Formula, Functional, Nearest Hf neighbor distance in the transition-state geometry of the most favorable hop [Å], "Height h at the TS of the most favorable hop, above the top atom of the clean surface [Å]", Absolute Hirshfeld spin moment of the adatom at the saddle point of the easiest hop [Bohr magnetons]
fluorine adatom on hafnium (0001), DFT-PBEsol, 2.15, 1.45, 0.00